Calculated properties

| Compound | Symmetry | Case | Theory | Electronic density of states near the Fermi level (within about 0.4 eV) [states/eV per atom] |
|---|---|---|---|---|
| GaCa3O | Pm-3m | - | DFT-r2SCAN | 0.530 |
| MoPt2-type Pt2W | - | Ir on the Pt site, 1 in 18 | DFT-HSE06 | 0.399 |
| Ti3NiS6 | P-31c | - | DFT-r2SCAN | 0.444 |
| Ir4Ca3Ge4 | I-43m | - | optB86b-vdW | 0.421 |